Calculated properties

* α-quartz silicon(IV) oxide [P3<sub>2</sub>21], defect pair of a carbon atom occupying a silicon lattice site and a tin atom occupying a silicon lattice site, minimum-energy configuration at every charge state: DD-r2SCAN (remark: not checked against measurements) defect relaxation volume for q = 0 -14.9 Å³, slope of the defect formation energy versus biaxial strain in the (001) plane (tensile positive) for charge state 0 57 meV/%, strain derivative of the defect formation energy for uniaxial stress along [100] (tensile strain positive), charge state 0, minimum over defect orientations -20 meV/%, maximum ∂E<sub>form</sub>/∂ε over orientations, uniaxial tension along [100] with lateral relaxation, charge state 0 80 meV/%
* hafnium(IV) oxide [Pca2<sub>1</sub>], defect pair of a carbon atom occupying an oxygen lattice site and a carbon atom occupying an oxygen lattice site, charge state +4, 4-fold coordinated O site, C1 symmetry: DFT (r2SCAN) length of the defect's C-C bond 1.345 angstrom, total spin magnetic moment 0 Bohr magnetons